Simulation summary

- c-boron nitride, vacancy–vacancy complex (V_N–V_B), charge +2, spin 1, about C3v symmetry, nucleus: B with 4 N at 1.56 to 1.57 Å, 3.86 Å from the atom with the most spin, mean of 6 alike: PBEsol on HSE06 geometries isotropic ¹¹B hyperfine coupling a 0.62 MHz, axial ¹¹B hyperfine coupling b (A∥ = a + 2b) 0.44 MHz, quadrupole coupling eQVzz/h of ¹¹B 0.08 MHz, net spin on the atom (in its Voronoi cell) 0.004 electrons